one Rh atom on free-standing monolayer 1H-WS2 with two neighbouring empty S columns by HSE06+rVV10 on r2SCAN+rVV10 geometries (remark: not checked against measurements) → barrier to pass through the sheet from where it lands 2.26 eV
single Bi atom on unsupported 1H-phase WS2 monolayer with one W atom removed by HSE06+rVV10 on r2SCAN+rVV10 geometries (remark: not checked against measurements; a trap on the path costs more to leave; leaving the opening costs more) → barrier to pass through the sheet from where it lands 1.42 eV
Rh adatom on pristine freestanding monolayer h-BN by r2SCAN+rVV10 (remark: not checked against measurements) → barrier to pass through the sheet from where it lands 5.73 eV
one gold atom on free-standing graphene with a six-atom hole (one ring) whose 6 rim atoms are replaced by oxygen by r2SCAN+rVV10 (remark: not checked against measurements; the saddle is unconfirmed) → barrier to pass through the sheet from where it lands 0.53 eV